At the HSEsol level, a freestanding sheet of ordered SnPtSe$_{1.5}$S$_{2.5}$ (remark: doubtful: it includes the strain energy of another functional's geometry) shows a mixing energy relative to isostructural SnPtS$_{4}$ and SnPtSe$_{4}$ sheets of 17.25 meV per atom.